Calculated properties

We ran DFT (r2SCAN) on Pt3AuZn8 (I4/mmm) and found that its PDOS(EF) of platinum 5d orbitals per eV per atom of Pt is 0.15, its PDOS(EF) of gold 5d orbitals per eV per atom of Au is 0.043 and its PDOS(EF) of zinc 3d orbitals per eV per atom of Zn is 0.008.
When Eu5Pt2 (C2/c) is calculated with DFT (r2SCAN), the PDOS(EF) of europium 5d orbitals per eV per atom of Eu is 0.54, the PDOS(EF) of europium 4f orbitals per eV per atom of Eu is 0.33 and the PDOS(EF) of platinum 5d orbitals per eV per atom of Pt is 0.12.
When CaO4Pt2 (P42/mmc, #131) is calculated with DFT (r2SCAN), the PDOS(EF) of calcium 3d orbitals per eV per atom of Ca is 0.055, the PDOS(EF) of platinum 5d orbitals per eV per atom of Pt is 1.03 and the PDOS(EF) of oxygen 2p orbitals per eV per atom of O is 0.55.
We ran DFT (r2SCAN) on ZrTi4Co5 (P4/mmm) and found that its PDOS(EF) of zirconium 4d orbitals per eV per atom of Zr is 0.84, its PDOS(EF) of titanium 3d orbitals per eV per atom of Ti is 0.68 and its PDOS(EF) of cobalt 3d orbitals per eV per atom of Co is 0.19.
We ran DFT (r2SCAN) on Ag2Ca3Zn (P4/mmm, #123) and found that its PDOS(EF) of calcium 3d orbitals per eV per atom of Ca is 0.84, its PDOS(EF) of silver 4d orbitals per eV per atom of Ag is 0.032 and its PDOS(EF) of zinc 3d orbitals per eV per atom of Zn is 0.007.
We ran DFT (r2SCAN) on AgPd8Zn2 (C2/m, #12) and found that its PDOS(EF) of palladium 4d orbitals per eV per atom of Pd is 0.70, its PDOS(EF) of silver 4d orbitals per eV per atom of Ag is 0.089 and its PDOS(EF) of zinc 3d orbitals per eV per atom of Zn is 0.006.
When Be2Nb (Fd-3m, #227) is calculated with DFT (r2SCAN), the PDOS(EF) of niobium 4d orbitals per eV per atom of Nb is 0.79.
When Y5Zn2 (C2/c, #15) is calculated with DFT (r2SCAN), the PDOS(EF) of yttrium 4d orbitals per eV per atom of Y is 0.76 and the PDOS(EF) of zinc 3d orbitals per eV per atom of Zn is 0.016.